Relaxed structures from a DFT study of B2H6 adsorbed on fluorinated rutile TiO2(110), with 5.2 terminal F and 5.2 bridging F per nm²

They can include metastable forms and reference structures, such as a clean host or a free molecule. Learned potentials proposed many of the starting structures, and made any amorphous part.

A slab (B2F12H18O72Ti36), relaxed in r2SCAN+rVV10 with the first 54 atoms held:
140
Lattice="10.9719 0 0 3.3121 10.4601 0 0 0 32" pbc="T T F"
H 0.694 0.504 5
H 3.074 2.247 5
H 5.455 3.991 5
H 7.835 5.734 5
H 10.216 7.477 5
H 12.597 9.221 5
H 6.2 1.511 5.433
O 2.484 1.582 5.391
O 4.865 3.325 5.391
H 8.581 3.255 5.433
H 10.962 4.998 5.433
O 7.245 5.068 5.391
H 2.371 6.741 5.433
O 9.626 6.812 5.391
H 4.751 8.485 5.433
O 12.007 8.555 5.391
H 7.132 10.228 5.433
O 3.415 10.299 5.391
O 6.676 0.872 6.001
O 9.057 2.615 6.001
O 11.438 4.358 6.001
O 2.846 6.102 6.001
O 5.227 7.845 6.001
O 7.608 9.588 6.001
Ti 0 0 7.27
Ti 5.486 0 7.27
O 9.032 0.152 7.27
O 4.321 1.591 7.27
Ti 2.381 1.743 7.27
Ti 7.867 1.743 7.27
O 11.413 1.895 7.27
O 6.701 3.335 7.27
Ti 4.761 3.487 7.27
Ti 10.247 3.487 7.27
O 2.821 3.639 7.27
O 9.082 5.078 7.27
Ti 1.656 5.23 7.27
Ti 7.142 5.23 7.27
O 5.202 5.382 7.27
O 11.463 6.821 7.27
Ti 4.037 6.973 7.27
Ti 9.523 6.973 7.27
O 7.583 7.125 7.27
O 2.871 8.565 7.27
Ti 6.417 8.717 7.27
Ti 11.903 8.717 7.27
O 9.963 8.869 7.27
O 5.252 10.308 7.27
O 6.676 0.872 8.538
O 9.057 2.615 8.538
O 11.438 4.358 8.538
O 2.846 6.102 8.538
O 5.227 7.845 8.538
O 7.608 9.588 8.538
O 2.406 1.734 9.28
O 4.786 3.478 9.279
O 7.166 5.22 9.28
O 9.548 6.965 9.28
O 11.928 8.708 9.28
O 3.337 10.452 9.28
O 8.619 0.723 10.53
Ti 6.678 0.853 10.498
O 4.76 0.998 10.544
O 10.999 2.466 10.529
Ti 9.06 2.595 10.499
O 7.141 2.742 10.544
O 2.409 4.21 10.529
Ti 11.44 4.339 10.498
O 9.521 4.485 10.543
O 4.789 5.953 10.53
Ti 2.849 6.082 10.499
O 11.902 6.228 10.544
O 7.169 7.696 10.529
Ti 5.229 7.827 10.499
O 3.311 7.972 10.543
O 9.55 9.44 10.53
Ti 7.611 9.568 10.498
O 5.692 9.716 10.544
Ti 1.156 0.825 10.573
Ti 3.537 2.568 10.572
Ti 5.923 4.314 10.566
Ti 8.3 6.056 10.58
Ti 10.68 7.798 10.569
Ti 13.06 9.542 10.575
O 2.392 1.741 11.821
O 4.776 3.481 11.821
O 7.154 5.227 11.821
O 9.534 6.968 11.821
O 11.917 8.712 11.821
O 3.325 10.455 11.822
O 6.694 0.857 12.521
O 9.076 2.599 12.52
O 11.454 4.344 12.52
O 2.864 6.089 12.52
O 5.245 7.832 12.522
O 7.624 9.571 12.521
Ti 5.45 0.057 13.712
Ti 7.831 1.799 13.712
Ti 10.213 3.542 13.712
Ti 12.592 5.287 13.712
Ti 4 7.031 13.715
Ti 6.384 8.77 13.713
O 9.028 0.168 13.807
O 4.352 1.55 13.763
O 11.409 1.911 13.806
O 6.741 3.3 13.764
O 2.82 3.657 13.807
O 9.117 5.041 13.772
O 5.197 5.396 13.811
O 11.496 6.784 13.769
O 7.578 7.141 13.81
O 2.908 8.529 13.771
O 9.96 8.884 13.807
O 5.29 10.274 13.776
Ti 10.946 0.044 13.905
Ti 2.354 1.786 13.904
Ti 4.734 3.533 13.884
Ti 7.117 5.272 13.91
Ti 9.496 7.017 13.905
Ti 11.876 8.762 13.903
F 6.685 0.868 15.018
F 9.068 2.609 15.018
F 11.449 4.35 15.016
F 2.852 6.102 15.012
F 5.237 7.841 15.02
F 7.62 9.584 15.02
F 4.827 3.401 15.639
F 2.428 1.713 15.658
F 7.19 5.172 15.658
F 9.571 6.921 15.655
F 11.953 8.661 15.653
F 3.359 10.409 15.656
H 4.47 5.939 17.224
H 3.316 4.255 17.392
H 12.593 5.396 17.393
B 4.082 5.131 18.007
B 2.365 4.804 18.109
H 4.831 4.549 18.721
H 3.126 5.669 18.736
H 1.969 4.002 18.89

A slab (B2F12H18O72Ti36), relaxed in r2SCAN+rVV10 with the first 54 atoms held:
140
Lattice="10.9719 0 0 3.3121 10.4601 0 0 0 32" pbc="T T F"
H 0.694 0.504 5
H 3.074 2.247 5
H 5.455 3.991 5
H 7.835 5.734 5
H 10.216 7.477 5
H 12.597 9.221 5
H 6.2 1.511 5.433
O 2.484 1.582 5.391
O 4.865 3.325 5.391
H 8.581 3.255 5.433
H 10.962 4.998 5.433
O 7.245 5.068 5.391
H 2.371 6.741 5.433
O 9.626 6.812 5.391
H 4.751 8.485 5.433
O 12.007 8.555 5.391
H 7.132 10.228 5.433
O 3.415 10.299 5.391
O 6.676 0.872 6.001
O 9.057 2.615 6.001
O 11.438 4.358 6.001
O 2.846 6.102 6.001
O 5.227 7.845 6.001
O 7.608 9.588 6.001
Ti 0 0 7.27
Ti 5.486 0 7.27
O 9.032 0.152 7.27
O 4.321 1.591 7.27
Ti 2.381 1.743 7.27
Ti 7.867 1.743 7.27
O 11.413 1.895 7.27
O 6.701 3.335 7.27
Ti 4.761 3.487 7.27
Ti 10.247 3.487 7.27
O 2.821 3.639 7.27
O 9.082 5.078 7.27
Ti 1.656 5.23 7.27
Ti 7.142 5.23 7.27
O 5.202 5.382 7.27
O 11.463 6.821 7.27
Ti 4.037 6.973 7.27
Ti 9.523 6.973 7.27
O 7.583 7.125 7.27
O 2.871 8.565 7.27
Ti 6.417 8.717 7.27
Ti 11.903 8.717 7.27
O 9.963 8.869 7.27
O 5.252 10.308 7.27
O 6.676 0.872 8.538
O 9.057 2.615 8.538
O 11.438 4.358 8.538
O 2.846 6.102 8.538
O 5.227 7.845 8.538
O 7.608 9.588 8.538
O 2.406 1.734 9.28
O 4.786 3.478 9.279
O 7.166 5.22 9.28
O 9.548 6.965 9.28
O 11.928 8.707 9.28
O 3.337 10.451 9.28
O 8.619 0.722 10.529
Ti 6.678 0.853 10.499
O 4.76 0.998 10.544
O 11 2.466 10.529
Ti 9.06 2.594 10.499
O 7.141 2.741 10.544
O 2.409 4.21 10.529
Ti 11.439 4.339 10.498
O 9.521 4.485 10.543
O 4.789 5.953 10.53
Ti 2.849 6.081 10.499
O 11.902 6.228 10.544
O 7.17 7.696 10.529
Ti 5.229 7.826 10.499
O 3.311 7.972 10.543
O 9.551 9.44 10.53
Ti 7.611 9.567 10.499
O 5.692 9.715 10.544
Ti 1.157 0.824 10.573
Ti 3.537 2.568 10.572
Ti 5.923 4.314 10.566
Ti 8.301 6.056 10.58
Ti 10.681 7.799 10.57
Ti 13.061 9.542 10.575
O 2.392 1.741 11.821
O 4.776 3.48 11.821
O 7.154 5.226 11.821
O 9.534 6.968 11.821
O 11.917 8.711 11.821
O 3.326 10.454 11.822
O 6.694 0.857 12.521
O 9.075 2.599 12.52
O 11.454 4.344 12.519
O 2.864 6.088 12.52
O 5.245 7.832 12.522
O 7.624 9.571 12.521
Ti 5.45 0.056 13.711
Ti 7.832 1.799 13.712
Ti 10.213 3.541 13.712
Ti 12.592 5.287 13.712
Ti 4.001 7.03 13.714
Ti 6.385 8.769 13.714
O 9.029 0.167 13.807
O 4.352 1.549 13.764
O 11.409 1.91 13.805
O 6.741 3.299 13.764
O 2.82 3.657 13.806
O 9.117 5.04 13.772
O 5.198 5.396 13.809
O 11.497 6.783 13.77
O 7.578 7.141 13.81
O 2.908 8.528 13.771
O 9.96 8.884 13.807
O 5.29 10.274 13.777
Ti 10.946 0.044 13.905
Ti 2.355 1.785 13.903
Ti 4.735 3.533 13.884
Ti 7.117 5.271 13.909
Ti 9.497 7.017 13.906
Ti 11.876 8.762 13.903
F 6.685 0.868 15.018
F 9.068 2.609 15.018
F 11.45 4.347 15.015
F 2.854 6.101 15.012
F 5.238 7.84 15.02
F 7.621 9.583 15.02
F 4.825 3.403 15.639
F 2.427 1.715 15.658
F 7.189 5.173 15.658
F 9.571 6.92 15.656
F 11.953 8.661 15.654
F 3.359 10.409 15.656
H 3.161 4.209 17.318
H 4.383 5.856 17.32
H 12.491 5.427 17.375
B 3.946 4.999 18.02
B 2.214 4.739 18.054
H 1.759 3.89 18.748
H 4.654 4.326 18.696
H 2.993 5.507 18.776

A slab (B2F12H18O72Ti36), relaxed in r2SCAN+rVV10 with the first 54 atoms held:
140
Lattice="10.9719 0 0 3.3121 10.4601 0 0 0 32" pbc="T T F"
H 0.694 0.504 5
H 3.074 2.247 5
H 5.455 3.991 5
H 7.835 5.734 5
H 10.216 7.477 5
H 12.597 9.221 5
H 6.2 1.511 5.433
O 2.484 1.582 5.391
O 4.865 3.325 5.391
H 8.581 3.255 5.433
H 10.962 4.998 5.433
O 7.245 5.068 5.391
H 2.371 6.741 5.433
O 9.626 6.812 5.391
H 4.751 8.485 5.433
O 12.007 8.555 5.391
H 7.132 10.228 5.433
O 3.415 10.299 5.391
O 6.676 0.872 6.001
O 9.057 2.615 6.001
O 11.438 4.358 6.001
O 2.846 6.102 6.001
O 5.227 7.845 6.001
O 7.608 9.588 6.001
Ti 0 0 7.27
Ti 5.486 0 7.27
O 9.032 0.152 7.27
O 4.321 1.591 7.27
Ti 2.381 1.743 7.27
Ti 7.867 1.743 7.27
O 11.413 1.895 7.27
O 6.701 3.335 7.27
Ti 4.761 3.487 7.27
Ti 10.247 3.487 7.27
O 2.821 3.639 7.27
O 9.082 5.078 7.27
Ti 1.656 5.23 7.27
Ti 7.142 5.23 7.27
O 5.202 5.382 7.27
O 11.463 6.821 7.27
Ti 4.037 6.973 7.27
Ti 9.523 6.973 7.27
O 7.583 7.125 7.27
O 2.871 8.565 7.27
Ti 6.417 8.717 7.27
Ti 11.903 8.717 7.27
O 9.963 8.869 7.27
O 5.252 10.308 7.27
O 6.676 0.872 8.538
O 9.057 2.615 8.538
O 11.438 4.358 8.538
O 2.846 6.102 8.538
O 5.227 7.845 8.538
O 7.608 9.588 8.538
O 2.405 1.734 9.279
O 4.785 3.478 9.28
O 7.167 5.222 9.28
O 9.547 6.965 9.28
O 11.928 8.708 9.28
O 3.336 10.452 9.28
O 8.619 0.723 10.53
Ti 6.679 0.852 10.499
O 4.76 0.999 10.543
O 10.999 2.466 10.531
Ti 9.059 2.596 10.499
O 7.141 2.742 10.543
O 2.408 4.21 10.53
Ti 11.44 4.339 10.498
O 9.521 4.485 10.543
O 4.788 5.953 10.53
Ti 2.848 6.084 10.498
O 11.902 6.229 10.543
O 7.169 7.697 10.53
Ti 5.23 7.825 10.498
O 3.311 7.972 10.543
O 9.551 9.44 10.53
Ti 7.61 9.57 10.499
O 5.691 9.715 10.543
Ti 1.157 0.825 10.572
Ti 3.541 2.571 10.568
Ti 5.92 4.313 10.578
Ti 8.3 6.056 10.571
Ti 10.679 7.799 10.575
Ti 13.06 9.541 10.572
O 2.393 1.739 11.82
O 4.775 3.481 11.821
O 7.154 5.224 11.821
O 9.535 6.969 11.821
O 11.916 8.712 11.821
O 3.327 10.454 11.822
O 6.693 0.86 12.522
O 9.071 2.603 12.522
O 11.453 4.346 12.521
O 2.861 6.089 12.521
O 5.242 7.831 12.519
O 7.625 9.577 12.519
Ti 5.45 0.057 13.714
Ti 7.831 1.8 13.714
Ti 10.21 3.544 13.712
Ti 12.592 5.287 13.712
Ti 4.001 7.029 13.712
Ti 6.383 8.772 13.71
O 9.03 0.17 13.81
O 4.354 1.555 13.775
O 11.406 1.911 13.8
O 6.735 3.298 13.775
O 2.817 3.657 13.801
O 9.117 5.043 13.773
O 5.197 5.399 13.806
O 11.497 6.785 13.773
O 7.577 7.142 13.804
O 2.905 8.528 13.771
O 9.96 8.886 13.805
O 5.291 10.273 13.771
Ti 10.946 0.044 13.9
Ti 2.352 1.792 13.888
Ti 4.735 3.531 13.908
Ti 7.115 5.276 13.905
Ti 9.495 7.02 13.904
Ti 11.877 8.761 13.905
F 6.688 0.866 15.02
F 9.069 2.611 15.02
F 11.449 4.351 15.019
F 2.856 6.097 15.019
F 5.233 7.843 15.015
F 7.622 9.579 15.011
F 2.41 1.707 15.647
F 4.802 3.438 15.658
F 7.188 5.181 15.655
F 9.566 6.926 15.655
F 11.95 8.667 15.655
F 3.378 10.403 15.654
H 5.973 10.3 17.319
H 4.58 0.561 17.398
H 6.697 8.388 17.37
B 6.2 9.232 18.046
B 3.612 0.367 18.062
H 3.136 1.222 18.734
H 5.234 9.015 18.702
H 7.123 9.76 18.811

A slab (B2F12H18O72Ti36), relaxed in r2SCAN+rVV10 with the first 54 atoms held:
140
Lattice="10.9719 0 0 3.3121 10.4601 0 0 0 32" pbc="T T F"
H 0.694 0.504 5
H 3.074 2.247 5
H 5.455 3.991 5
H 7.835 5.734 5
H 10.216 7.477 5
H 12.597 9.221 5
H 6.2 1.511 5.433
O 2.484 1.582 5.391
O 4.865 3.325 5.391
H 8.581 3.255 5.433
H 10.962 4.998 5.433
O 7.245 5.068 5.391
H 2.371 6.741 5.433
O 9.626 6.812 5.391
H 4.751 8.485 5.433
O 12.007 8.555 5.391
H 7.132 10.228 5.433
O 3.415 10.299 5.391
O 6.676 0.872 6.001
O 9.057 2.615 6.001
O 11.438 4.358 6.001
O 2.846 6.102 6.001
O 5.227 7.845 6.001
O 7.608 9.588 6.001
Ti 0 0 7.27
Ti 5.486 0 7.27
O 9.032 0.152 7.27
O 4.321 1.591 7.27
Ti 2.381 1.743 7.27
Ti 7.867 1.743 7.27
O 11.413 1.895 7.27
O 6.701 3.335 7.27
Ti 4.761 3.487 7.27
Ti 10.247 3.487 7.27
O 2.821 3.639 7.27
O 9.082 5.078 7.27
Ti 1.656 5.23 7.27
Ti 7.142 5.23 7.27
O 5.202 5.382 7.27
O 11.463 6.821 7.27
Ti 4.037 6.973 7.27
Ti 9.523 6.973 7.27
O 7.583 7.125 7.27
O 2.871 8.565 7.27
Ti 6.417 8.717 7.27
Ti 11.903 8.717 7.27
O 9.963 8.869 7.27
O 5.252 10.308 7.27
O 6.676 0.872 8.538
O 9.057 2.615 8.538
O 11.438 4.358 8.538
O 2.846 6.102 8.538
O 5.227 7.845 8.538
O 7.608 9.588 8.538
O 2.406 1.736 9.28
O 4.785 3.478 9.28
O 7.167 5.222 9.28
O 9.547 6.965 9.28
O 11.928 8.708 9.279
O 3.335 10.452 9.28
O 8.619 0.724 10.53
Ti 6.678 0.852 10.498
O 4.76 0.999 10.543
O 10.999 2.467 10.531
Ti 9.057 2.596 10.498
O 7.141 2.742 10.543
O 2.408 4.21 10.532
Ti 11.437 4.342 10.499
O 9.521 4.486 10.542
O 4.789 5.954 10.531
Ti 2.85 6.079 10.5
O 11.902 6.229 10.543
O 7.169 7.697 10.531
Ti 5.225 7.829 10.499
O 3.31 7.973 10.543
O 9.55 9.44 10.53
Ti 7.609 9.568 10.498
O 5.691 9.716 10.542
Ti 1.155 0.829 10.58
Ti 3.538 2.567 10.569
Ti 5.917 4.312 10.575
Ti 8.295 6.056 10.573
Ti 10.677 7.797 10.573
Ti 13.062 9.544 10.565
O 2.394 1.737 11.821
O 4.775 3.482 11.821
O 7.155 5.224 11.822
O 9.538 6.966 11.821
O 11.917 8.712 11.82
O 3.327 10.453 11.821
O 6.691 0.861 12.52
O 9.072 2.605 12.52
O 11.453 4.348 12.521
O 2.861 6.091 12.522
O 5.241 7.833 12.522
O 7.622 9.577 12.52
Ti 5.451 0.054 13.711
Ti 7.831 1.8 13.711
Ti 10.215 3.538 13.712
Ti 12.592 5.287 13.716
Ti 4.002 7.027 13.718
Ti 6.383 8.769 13.712
O 9.03 0.172 13.795
O 4.356 1.556 13.773
O 11.409 1.912 13.804
O 6.737 3.3 13.774
O 2.816 3.654 13.803
O 9.117 5.042 13.777
O 5.198 5.399 13.803
O 11.5 6.788 13.779
O 7.579 7.142 13.805
O 2.904 8.527 13.78
O 9.955 8.885 13.794
O 5.287 10.271 13.775
Ti 10.946 0.039 13.907
Ti 2.355 1.785 13.904
Ti 4.731 3.531 13.901
Ti 7.116 5.271 13.906
Ti 9.496 7.013 13.906
Ti 11.871 8.766 13.882
F 6.691 0.862 15.018
F 9.068 2.607 15.019
F 11.447 4.349 15.017
F 2.862 6.088 15.016
F 5.243 7.84 15.019
F 7.62 9.583 15.018
F 11.924 8.7 15.644
F 2.425 1.694 15.655
F 4.807 3.44 15.652
F 7.185 5.186 15.657
F 9.573 6.936 15.658
F 3.35 10.415 15.659
H 12.208 5.7 17.263
H 3.559 7.445 17.323
H 12.531 7.678 17.65
B 12.321 6.484 18.15
B 2.746 7.532 18.188
H 2.535 6.34 18.702
H 11.507 6.566 19.011
H 2.865 8.314 19.073

A slab (B2F12H18O72Ti36), relaxed in r2SCAN+rVV10 with the first 54 atoms held:
140
Lattice="10.9719 0 0 3.3121 10.4601 0 0 0 32" pbc="T T F"
H 0.694 0.504 5
H 3.074 2.247 5
H 5.455 3.991 5
H 7.835 5.734 5
H 10.216 7.477 5
H 12.597 9.221 5
H 6.2 1.511 5.433
O 2.484 1.582 5.391
O 4.865 3.325 5.391
H 8.581 3.255 5.433
H 10.962 4.998 5.433
O 7.245 5.068 5.391
H 2.371 6.741 5.433
O 9.626 6.812 5.391
H 4.751 8.485 5.433
O 12.007 8.555 5.391
H 7.132 10.228 5.433
O 3.415 10.299 5.391
O 6.676 0.872 6.001
O 9.057 2.615 6.001
O 11.438 4.358 6.001
O 2.846 6.102 6.001
O 5.227 7.845 6.001
O 7.608 9.588 6.001
Ti 0 0 7.27
Ti 5.486 0 7.27
O 9.032 0.152 7.27
O 4.321 1.591 7.27
Ti 2.381 1.743 7.27
Ti 7.867 1.743 7.27
O 11.413 1.895 7.27
O 6.701 3.335 7.27
Ti 4.761 3.487 7.27
Ti 10.247 3.487 7.27
O 2.821 3.639 7.27
O 9.082 5.078 7.27
Ti 1.656 5.23 7.27
Ti 7.142 5.23 7.27
O 5.202 5.382 7.27
O 11.463 6.821 7.27
Ti 4.037 6.973 7.27
Ti 9.523 6.973 7.27
O 7.583 7.125 7.27
O 2.871 8.565 7.27
Ti 6.417 8.717 7.27
Ti 11.903 8.717 7.27
O 9.963 8.869 7.27
O 5.252 10.308 7.27
O 6.676 0.872 8.538
O 9.057 2.615 8.538
O 11.438 4.358 8.538
O 2.846 6.102 8.538
O 5.227 7.845 8.538
O 7.608 9.588 8.538
O 2.41 1.736 9.308
O 4.782 3.474 9.322
O 7.164 5.218 9.322
O 9.538 6.953 9.307
O 11.922 8.698 9.298
O 3.342 10.45 9.298
Ti 13.116 9.576 10.415
O 8.631 0.709 10.527
Ti 1.3 0.927 10.528
Ti 6.695 0.855 10.482
O 11.008 2.457 10.532
Ti 9.073 2.599 10.484
O 2.415 4.207 10.547
Ti 11.451 4.344 10.472
Ti 5.977 4.35 10.542
O 4.793 5.953 10.541
Ti 2.861 6.09 10.477
O 7.174 7.693 10.545
Ti 5.245 7.836 10.475
Ti 10.643 7.767 10.531
O 9.561 9.432 10.533
Ti 7.625 9.578 10.481
O 4.762 1.003 10.568
O 7.143 2.742 10.563
O 9.519 4.487 10.568
O 11.9 6.238 10.557
O 3.305 7.985 10.554
O 5.688 9.724 10.557
Ti 3.643 2.642 10.656
Ti 8.309 6.06 10.664
O 9.541 6.978 11.849
O 11.924 8.727 11.838
O 3.312 10.456 11.838
O 2.387 1.734 11.855
O 4.78 3.483 11.862
O 7.148 5.225 11.863
O 6.715 0.836 12.538
O 9.084 2.57 12.537
O 11.458 4.328 12.526
O 2.875 6.082 12.534
O 5.256 7.827 12.529
O 7.641 9.563 12.537
Ti 11.922 8.707 13.63
Ti 3.337 10.441 13.633
Ti 5.499 0.004 13.734
Ti 7.878 1.73 13.743
Ti 10.248 3.472 13.732
Ti 1.676 5.181 13.691
Ti 4.081 6.957 13.701
Ti 6.468 8.683 13.735
O 4.353 1.542 13.825
O 6.745 3.29 13.829
O 2.821 3.653 13.847
O 9.125 5.034 13.822
O 11.509 6.79 13.805
O 7.597 7.14 13.848
O 2.919 8.541 13.816
O 5.267 10.262 13.847
O 9.046 0.126 13.904
Ti 2.387 1.714 13.946
O 11.406 1.884 13.853
O 5.192 5.392 13.854
O 10.01 8.88 13.895
Ti 4.786 3.471 13.967
Ti 7.169 5.212 13.964
Ti 9.571 6.962 13.983
F 11.459 4.351 15.044
F 6.689 0.866 15.065
F 9.08 2.599 15.064
F 2.792 6.179 15.086
F 5.238 7.83 15.053
F 7.624 9.576 15.06
F 2.382 1.712 15.73
F 4.785 3.446 15.726
F 7.172 5.208 15.722
F 9.59 6.917 15.743
F 10.968 0 15.879
H 12.736 7.487 15.857
F 12.247 8.293 15.892
H 4.958 9.725 17.135
B 4.003 10.422 17.072
H 0.972 1.189 17.506
H 10.027 1.554 18.104
H 14.118 10.129 18.058
B 10.997 0.922 18.36
H 0.554 0.908 19.421

A slab (B2F12H18O72Ti36, net moment 2 μB), relaxed in r2SCAN+rVV10 with the first 54 atoms held:
140
Lattice="10.9719 0 0 3.3121 10.4601 0 0 0 32" pbc="T T F"
H 0.694 0.504 5
H 3.074 2.247 5
H 5.455 3.991 5
H 7.835 5.734 5
H 10.216 7.477 5
H 12.597 9.221 5
H 6.2 1.511 5.433
O 2.484 1.582 5.391
O 4.865 3.325 5.391
H 8.581 3.255 5.433
H 10.962 4.998 5.433
O 7.245 5.068 5.391
H 2.371 6.741 5.433
O 9.626 6.812 5.391
H 4.751 8.485 5.433
O 12.007 8.555 5.391
H 7.132 10.228 5.433
O 3.415 10.299 5.391
O 6.676 0.872 6.001
O 9.057 2.615 6.001
O 11.438 4.358 6.001
O 2.846 6.102 6.001
O 5.227 7.845 6.001
O 7.608 9.588 6.001
Ti 0 0 7.27
Ti 5.486 0 7.27
O 9.032 0.152 7.27
O 4.321 1.591 7.27
Ti 2.381 1.743 7.27
Ti 7.867 1.743 7.27
O 11.413 1.895 7.27
O 6.701 3.335 7.27
Ti 4.761 3.487 7.27
Ti 10.247 3.487 7.27
O 2.821 3.639 7.27
O 9.082 5.078 7.27
Ti 1.656 5.23 7.27
Ti 7.142 5.23 7.27
O 5.202 5.382 7.27
O 11.463 6.821 7.27
Ti 4.037 6.973 7.27
Ti 9.523 6.973 7.27
O 7.583 7.125 7.27
O 2.871 8.565 7.27
Ti 6.417 8.717 7.27
Ti 11.903 8.717 7.27
O 9.963 8.869 7.27
O 5.252 10.308 7.27
O 6.676 0.872 8.538
O 9.057 2.615 8.538
O 11.438 4.358 8.538
O 2.846 6.102 8.538
O 5.227 7.845 8.538
O 7.608 9.588 8.538
O 2.409 1.737 9.309
O 4.781 3.475 9.322
O 7.163 5.218 9.323
O 9.537 6.954 9.308
O 11.922 8.7 9.299
O 3.341 10.45 9.299
Ti 13.117 9.575 10.417
O 8.631 0.71 10.529
Ti 1.299 0.928 10.53
Ti 6.695 0.854 10.474
O 11.007 2.458 10.534
Ti 9.073 2.599 10.475
O 2.414 4.208 10.549
Ti 5.977 4.349 10.543
Ti 11.45 4.346 10.463
O 4.792 5.954 10.543
Ti 2.861 6.09 10.466
O 7.173 7.694 10.547
Ti 5.245 7.836 10.465
Ti 10.643 7.767 10.532
O 9.56 9.433 10.534
Ti 7.624 9.58 10.472
O 4.762 1.004 10.569
O 7.142 2.743 10.564
O 9.518 4.487 10.569
O 11.9 6.238 10.557
O 3.304 7.986 10.555
O 5.687 9.725 10.557
Ti 3.642 2.643 10.656
Ti 8.308 6.061 10.665
O 11.922 8.729 11.839
O 3.311 10.457 11.84
O 2.386 1.735 11.856
O 4.779 3.484 11.864
O 7.148 5.226 11.864
O 9.54 6.98 11.85
O 6.714 0.838 12.539
O 9.082 2.573 12.538
O 11.456 4.33 12.527
O 2.873 6.084 12.535
O 5.254 7.831 12.53
O 7.639 9.566 12.538
Ti 11.919 8.711 13.631
Ti 3.335 10.444 13.634
Ti 5.496 0.008 13.732
Ti 7.875 1.735 13.74
Ti 10.245 3.475 13.73
Ti 1.673 5.186 13.688
Ti 4.078 6.96 13.697
Ti 6.465 8.687 13.733
O 4.351 1.544 13.825
O 6.743 3.291 13.83
O 2.818 3.655 13.847
O 9.123 5.037 13.823
O 11.507 6.793 13.806
O 7.595 7.142 13.849
O 2.917 8.544 13.815
O 5.265 10.265 13.849
O 9.044 0.128 13.905
Ti 2.385 1.718 13.948
O 11.404 1.886 13.854
O 5.191 5.395 13.855
O 10.008 8.882 13.896
Ti 4.782 3.476 13.967
Ti 7.167 5.215 13.965
Ti 9.568 6.965 13.985
F 11.458 4.354 15.044
F 6.687 0.868 15.065
F 9.078 2.601 15.064
F 2.79 6.183 15.085
F 5.234 7.834 15.052
F 7.622 9.579 15.06
F 2.379 1.716 15.731
F 4.782 3.451 15.726
F 7.17 5.21 15.723
F 9.588 6.92 15.744
F 10.969 0 15.88
H 12.736 7.489 15.856
F 12.247 8.296 15.893
H 4.963 9.722 17.13
B 4.007 10.419 17.072
H 0.975 1.184 17.509
H 10.03 1.543 18.11
H 14.125 10.12 18.058
B 11.003 0.913 18.364
H 0.56 0.897 19.424
